First-principles data

formula  space group  functional  remark  result
ordered GaP0.25As0.25Sb0.5  Ama2, No. 40  DFT-LDA  -  energy of formation -0.21 eV per atom
ZrGe2O6  C222  r2SCAN meta-GGA  -  density 3.167 g/cm³; mean distance to the nearest neighbour 1.760 Å; lattice constant a 5.448 Å; lattice constant b 10.24 Å; lattice constant c 6.249 Å; mean distance from the Zr site to its 4 nearest neighbours 1.949 Å
ordered Ti0.5Zr0.5N  P4/mmm, No. 123  r2SCAN meta-GGA  without LO-TO splitting  top optical phonon 571 cm⁻¹
lithium hexafluorobismuthate (LiBiF6)  R-3, No. 148  r2SCAN meta-GGA  -  calculated smallest direct gap 3.936 eV